crystal	space group	system	method	result
rhombohedral W2Co3Ni3(10-10) surface	R32, rhombohedral	3.9 Å thick film	PBEsol	DOS within ~0.2 eV of E_F 1.251 states/eV per atom; spin polarisation near the Fermi level -27.64 %; max. atomic spin moment m_s 1.247 Bohr magnetons
monoclinic La3In2Ga2(001) surface	C2/m, monoclinic	7.8 Å thick film	BLYP	DOS within ~0.2 eV of E_F 1.055 states/eV per atom